DFT results

1. Ti4CuGa5 (P4/m, No. 83), (110)-oriented surface, film thickness 4.4 Å: HSE06 calculated band-gap energy 0.00 eV
2. chalcopyrite CuAlTe2: r2SCAN a 6.041 angstrom, cell length c 12.01 angstrom; vs experiment: a = 5.976, c = 11.8 Å (chalcopyrite, 298 K)
3. Cu2GeS3 (Imm2, No. 44), Zn-on-Cu substitution, 1 out of 10: HSE06 substitution energy -0.22 eV
4. alpha-MoB2 (P6/mmm, No. 191), Na-on-Mo substitution, 1 out of 18: HSE06 D(E) averaged from about 0.4 eV below to about 0.4 eV above E_F 0.368 states/eV per atom
5. ScFeSi (P-62m, No. 189): PBEsol D(E) averaged from about 0.4 eV below to about 0.4 eV above E_F 0.764 states/eV per atom, spin polarization near E_F -9.36 %, maximum site-projected spin moment 0.308 μ_B
6. ScAgSn (P63mc, No. 186), (10-10)-oriented surface, film thickness 7.9 Å: LDA D(E) averaged from about 0.2 eV below to about 0.2 eV above E_F 0.665 states/eV per atom
7. SrS3 (P-421m, No. 113), (100)-oriented surface, film thickness 16.6 Å: PBEsol γ_surf 0.43 J/m²
8. L12 ScAl3 (Pm-3m, No. 221), neutral Sc vacancy, supercell of 32 atoms: rSCAN D(E) averaged from about 0.4 eV below to about 0.4 eV above E_F 0.324 states/eV per atom